## Al4SiC4 (space group P6_3mc)
r2SCAN meta-GGA results
atomisation energy per atom: 5.69 eV atom⁻¹

## Ta3W5ReRu (space group P4mm)
r2SCAN meta-GGA results
atomisation energy per atom: 7.94 eV atom⁻¹
total DOS at the Fermi energy: 0.498 per eV per atom

## LiCu3Zn2 (space group P-3m1)
r2SCAN meta-GGA results
atomisation energy per atom: 2.79 eV atom⁻¹
total DOS at the Fermi energy: 0.266 per eV per atom

## Ni3CdInS2 (space group R-3m)
r2SCAN meta-GGA results
atomisation energy per atom: 3.78 eV atom⁻¹
total DOS at the Fermi energy: 0.462 per eV per atom

## Ga2SnSiS6 (space group P1)
r²SCAN+rVV10 results
atomisation energy per atom: 4.01 eV atom⁻¹